## Pca2₁ Hf0.5Zr0.5O2 with 18.8% Tb on cation sites, compensated by vacancies on 4.69% of O sites, 0 GPa, Hf13Zr13Tb6O61 quasirandom supercell, single configuration, single domain, 1-axis on the long axis, 3-axis on the polarization vector as defined from cubic fluorite
r2SCAN+rVV10 results
remark: not checked against measurements; the polar phase is strongly distorted; a more distorted form of the stress-free polar phase is lower
d33 piezoelectric coefficient: -0.9 pm/V
d31 piezoelectric coefficient: 4.7 pm/V
d32 piezoelectric coefficient: -2.2 pm/V
d15 piezoelectric coefficient: 2.4 pm/V
d24 piezoelectric coefficient: 11.5 pm/V
effective thin-film piezoelectric constant d33,f, clamped in plane, along c: -0.52 pm/V

## polar orthorhombic (Pca21) Hf0.5Zr0.5O2 with Y on 6.25% of the cation sites and P on 6.25% of the cation sites, 0 GPa, Hf14Zr14Y2P2O64 quasirandom supercell, single configuration, single domain, 1-axis on the long axis, 3-axis on the polarization vector as defined from cubic fluorite
PBEsol results
remark: not checked against measurements; functionals disagree widely
d33 piezoelectric coefficient: 0.5 pm/V
effective thin-film piezoelectric constant d33,f, clamped in plane, along c: -1.93 pm/V

## polar orthorhombic (Pca21) HfO2 with Ba on 6.25% of the cation sites and Nb on 12.5% of the cation sites, 0 GPa, Hf26Nb4Ba2O64 quasirandom supercell, single configuration, single domain, 1-axis on the long axis, 3-axis on the polarization vector as defined from cubic fluorite
r2SCAN results
remark: not checked against measurements
d33 piezoelectric coefficient: -1.4 pm/V
d31 piezoelectric coefficient: -8.8 pm/V
d32 piezoelectric coefficient: -3.8 pm/V
d15 piezoelectric coefficient: -7.0 pm/V
d24 piezoelectric coefficient: 5.7 pm/V
effective thin-film piezoelectric constant d33,f, clamped in plane, along c: -4.66 pm/V

## polar orthorhombic (Pca21) ZrO2 with Ba on 6.25% of the cation sites and Ta on 12.5% of the cation sites, stress-free, one quasi-random Zr26Ta4Ba2O64 cell, single domain, axis 1 the long one and 3 along the polarization as counted from fluorite
LDA results
remark: not checked against measurements
d33 piezoelectric coefficient: -2.7 pm/V
d31 piezoelectric coefficient: -1.8 pm/V
d32 piezoelectric coefficient: -4.4 pm/V
d15 piezoelectric coefficient: -2.4 pm/V
d24 piezoelectric coefficient: 7.9 pm/V
effective thin-film piezoelectric constant d33,f, clamped in plane, along c: -4.97 pm/V